{"compound": "LaAuGa6", "space_group": "P4/mmm, no. 123", "method": "r2SCAN", "lattice constant a [Å]": 4.519, "cell parameter along the c axis [Å]": 7.710, "mass density [g cm⁻³]": 7.955, "mean nearest-neighbour distance [Å]": 2.655, "min. La–1NN distance [Å]": 3.363, "largest La–ligand distance in the first coordination shell [Å]": 3.418}
{"compound": "Hg4ZnSeTe4", "space_group": "R3m", "method": "r2SCAN", "lattice constant a [Å]": 4.529, "cell parameter along the c axis [Å]": 55.53, "mass density [g cm⁻³]": 7.359, "mean nearest-neighbour distance [Å]": 2.735}
{"compound": "InGa3As2Sb2", "space_group": "R3m", "system": "-1.5% biaxial strain in the (11-20) plane", "method": "r2SCAN", "lattice constant a [Å]": 4.211, "cell parameter along the c axis [Å]": 41.26, "mass density [g cm⁻³]": 5.570, "mean nearest-neighbour distance [Å]": 2.527, "min. As–1NN distance [Å]": 2.432, "largest As–ligand distance in the first coordination shell [Å]": 2.555}
{"compound": "Cu2CdSiS2Se2", "space_group": "C2, no. 5", "method": "HSE06", "lattice constant a [Å]": 11.99, "unit-cell parameter b [Å]": 5.604, "cell parameter along the c axis [Å]": 5.614, "mass density [g cm⁻³]": 4.837, "mean nearest-neighbour distance [Å]": 2.278, "β angle of the conventional unit cell [°]": 117.0}
{"compound": "YAu5", "space_group": "P4/mmm, no. 123", "method": "r2SCAN", "lattice constant a [Å]": 3.658, "cell parameter along the c axis [Å]": 8.703, "mass density [g cm⁻³]": 15.31, "mean nearest-neighbour distance [Å]": 2.826}
{"compound": "W3VSi2C6", "space_group": "P3m1", "system": "at 2.5 GPa", "method": "r2SCAN", "lattice constant a [Å]": 3.100, "cell parameter along the c axis [Å]": 16.77, "mass density [g cm⁻³]": 8.697, "mean nearest-neighbour distance [Å]": 1.939, "min. Si–1NN distance [Å]": 1.873, "largest Si–ligand distance in the first coordination shell [Å]": 1.948}
{"compound": "Al4NSb3", "space_group": "I-42m", "method": "r2SCAN", "lattice constant a [Å]": 5.744, "cell parameter along the c axis [Å]": 11.11, "mass density [g cm⁻³]": 4.416, "mean nearest-neighbour distance [Å]": 2.224, "min. Al–1NN distance [Å]": 1.955, "largest Al–ligand distance in the first coordination shell [Å]": 1.955}
{"compound": "Sr2Au2ZnSi5", "space_group": "Amm2", "system": "-1% uniaxial strain along [100]", "method": "r2SCAN", "lattice constant a [Å]": 6.212, "unit-cell parameter b [Å]": 6.207, "cell parameter along the c axis [Å]": 10.19, "mass density [g cm⁻³]": 6.550, "mean nearest-neighbour distance [Å]": 2.676, "min. Zn–1NN distance [Å]": 2.585}